When the reaction Ru(hfac)2(CO)2* → Ru(hfac)(CO)2* + hfac* on Ru(0001) precovered with 3.8 NH per nm² (1.59 nm² cell, hfac: hexafluoroacetylacetonate) is calculated with rev-vdW-DF2 (remark: this method missed its lab check on clean surfaces' barriers; the clean surface was searched harder than the layer; DFT didn't follow the whole path; the clean surface's value is doubtful; it binds differently on the clean surface), the ΔE$_a$,app (covered − clean), with gas-phase reference states is 0.09 eV. When the reaction HCOOH* → HCOO* + H* on Rh(111) precovered with 1.3 acac per nm² (1.57 nm² cell, acac: acetylacetonate) is calculated with RPBE//rev-vdW-DF2 (remark: the clean surface's value is doubtful; the clean surface's cell may differ in width), the ΔE$_a$,app (covered − clean), with gas-phase reference states is 0.00 eV. When the reaction MoCp2Cl2* → MoCpCl2* + (Cp)* on Mo(110) precovered with 11.4 H per nm² (surface cell area 1.75 nm²) is calculated with r²SCAN+rVV10//rev-vdW-DF2 (remark: the same calculation in rev-vdW-DF2 missed its lab check on clean surfaces' barriers; the clean surface's value is doubtful; the clean surface was searched harder than the layer; DFT didn't follow the whole path; it binds differently on the clean surface), the ΔE$_a$,app (covered − clean), with gas-phase reference states is 2.35 eV. When the reaction Ir(C2H4)2(acac)* → Ir(C2H4)2* + acac* on Ir(111) precovered with 6.2 CH3 per nm² (1.61 nm² cell, acac: acetylacetonate) is calculated with r²SCAN+rVV10//rev-vdW-DF2 (remark: the same calculation in rev-vdW-DF2 missed its lab check on clean surfaces' barriers; it binds differently on the clean surface), the ΔE$_a$,app (covered − clean), with gas-phase reference states is 2.62 eV.